DFT results

YFeN₂ [No. 123] / r2SCAN meta-GGA / calculated density: 6.15 g/cc / E_coh: 5.60 eV atom⁻¹ / N(E_F): 0.075 per eV per atom
NdSbTe [No. 129] / DFT (PBEsol) / ω_log: 11.1 meV / λ⟨ω²⟩: 40 meV²
LiAu₃S₂ [No. 166] / HSE06 hybrid DFT / theoretical minimum vertical gap between the valence and conduction bands: 3.00 eV
CdAsO₂F [No. 129] / r2SCAN meta-GGA / net magnetization: 0.00 μ_B/atom
RbLiPr2H6 [P4/nmm] / DFT (PBE) / calculated density: 3.84 g/cc / signed distance to the hull of all other phases (positive above): 55 meV per atom / N(E_F): 0.20 per eV per atom
BaSnSiS₄ [No. 40] / DFT (PBE) / formation enthalpy: -1.10 eV atom⁻¹
Ag2MnSnSe4 [Pmn21] / DFT (PBE) / site magnetic moment (max.): 4.05 μ_B / saturation magnetization: 0.00 T / energy by which FM order is favored over the best competing order: -24 meV per magnetic atom
TlCuFeS₂ [No. 9] / r2SCAN meta-GGA / maximum altermagnetic spin splitting: 0.40 eV / avg. altermagnetic splitting ΔE_avg: 0.088 eV / energy by which the lowest altermagnetic ordering is favored over its best non-AM competitor: 27.2 meV per magnetic atom
La₂Pt₂Sb [No. 65] / the RPA on formation and cohesion (on PBEsol's orbitals) / RPA formation energy: -1.14 eV atom⁻¹
Cr2OF5 [I-4m2] / r2SCAN+U / transport spin polarization for the optimal current direction: 0.0 % / maximum altermagnetic spin splitting: 0.00 eV / avg. altermagnetic splitting ΔE_avg: 0.000 eV / energy by which the lowest altermagnetic ordering is favored over its best non-AM competitor: -1.4 meV per magnetic atom
Cr₂Si₄O₁₁ [No. 1] / r2SCAN+U / site magnetic moment (max.): 2.40 μ_B / saturation magnetization: 0.00 T / energy by which FM order is favored over the best competing order: -121 meV per magnetic atom
RuCl2F2 [R-3] / DFT (PBE) / formation enthalpy: -1.09 eV atom⁻¹
Rb₂CuSb [No. 63] / HSEsol / formation enthalpy: -0.36 eV atom⁻¹
RbNaBe₂As₂ [No. 164] / r2SCAN meta-GGA / V/N: 21.4 Å^3/atom
ErYCl₆ [No. 147] / r2SCAN meta-GGA / formation enthalpy: -2.59 eV atom⁻¹
ordered Mg₀.₂₅Zn₀.₇₅Te [No. 115] / PBEsol, at 300 K with vibrations / V(300 K) from PBEsol including phonons: 29.44 Å^3/atom
Fe3NiRhIr3 [R3m] / r2SCAN meta-GGA / V/N: 13.1 Å^3/atom
SrRhF₈ [No. 2] / r2SCAN meta-GGA / calculated density: 3.77 g/cc / signed distance to the hull of all other phases (positive above): 59 meV per atom / E_coh: 3.64 eV atom⁻¹
TiMnIrPt [F-43m] / r2SCAN+rVV10 / site magnetic moment (max.): 4.01 μ_B / saturation magnetization: 1.00 T / magnitude of the spin polarization at the Fermi level: 15 % / energy by which FM order is favored over the best competing order: 15.2 meV per magnetic atom
CaWMoO₇ [No. 1] / r2SCAN meta-GGA / formation enthalpy: -2.49 eV atom⁻¹
monoclinic NaNiO₂ / r2SCAN meta-GGA / theoretical band gap: 0.21 eV
RbLi(NO₃)₂ [No. 8] / r2SCAN meta-GGA / formation enthalpy: -1.01 eV atom⁻¹
Tl7Ga2Cl11 [P1] / DFT (PBE) / theoretical band gap: 2.97 eV
KNaIn₂Po₄ [No. 124] / mBJ / theoretical mBJ band gap indirectness (E_dir − E_g): 0.02 eV